First-principles data

crystal & space group & method & result \\
\hline
ScZr2Pd & I4/mmm & DFT (r2SCAN) & principal component of the electric field gradient at the scandium site 1.25 ×10²¹ V/m²; EFG asymmetry (Sc) 0.00; modulus of the scandium nuclear quadrupole coupling e²Qq/h 6.63 MHz; highest nuclear quadrupole resonance frequency of scandium 1.42 MHz; principal component of the electric field gradient at the palladium site -5.02 ×10²¹ V/m²; EFG asymmetry (Pd) 0.00 \\
rhombohedral Cl6KNa2Sb & R3, no. 146 & r²SCAN+rVV10 & principal component of the electric field gradient at the potassium site 0.64 ×10²¹ V/m²; EFG asymmetry (K) 0.00; modulus of the potassium nuclear quadrupole coupling e²Qq/h 0.933 MHz; highest nuclear quadrupole resonance frequency of potassium 0.466 MHz; principal component of the electric field gradient at the antimony site -2.74 ×10²¹ V/m²; EFG asymmetry (Sb) 0.00 \\
monoclinic SeTaTe & P2_1/m, no. 11 & r²SCAN+rVV10 & principal component of the electric field gradient at the selenium site -2.74 ×10²¹ V/m²; EFG asymmetry (Se) 0.83 \\
hexagonal PdTlYb & P-62m, no. 189 & DFT (r2SCAN) & principal component of the electric field gradient at the thallium site 6.95 ×10²¹ V/m²; EFG asymmetry (Tl) 0.55 \\
tetragonal CuRu5V4 & P4/mmm, no. 123 & DFT (r2SCAN) & principal component of the electric field gradient at the copper site 1.71 ×10²¹ V/m²; EFG asymmetry (Cu) 0.00; modulus of the copper nuclear quadrupole coupling e²Qq/h 9.09 MHz; highest nuclear quadrupole resonance frequency of copper 4.54 MHz \\
tetragonal HfTiZn & I4mm, no. 107 & DFT (r2SCAN) & principal component of the electric field gradient at the hafnium site 3.05 ×10²¹ V/m²; EFG asymmetry (Hf) 0.00; modulus of the hafnium nuclear quadrupole coupling e²Qq/h 249 MHz; highest nuclear quadrupole resonance frequency of hafnium 53.3 MHz; principal component of the electric field gradient at the titanium site 0.15 ×10²¹ V/m²; EFG asymmetry (Ti) 0.00 \\
hexagonal Cl2HSc & P6_3/mmc, no. 194 & r²SCAN+rVV10 & principal component of the electric field gradient at the scandium site 2.19 ×10²¹ V/m²; EFG asymmetry (Sc) 0.00; modulus of the scandium nuclear quadrupole coupling e²Qq/h 11.7 MHz; highest nuclear quadrupole resonance frequency of scandium 2.50 MHz; principal component of the electric field gradient at the hydrogen site -0.62 ×10²¹ V/m²; EFG asymmetry (H) 0.00 \\
Y6CSe2 & P21/c & r²SCAN+rVV10 & principal component of the electric field gradient at the carbon site 0.83 ×10²¹ V/m²; EFG asymmetry (C) 0.60; principal component of the electric field gradient at the selenium site 3.69 ×10²¹ V/m²; EFG asymmetry (Se) 0.39 \\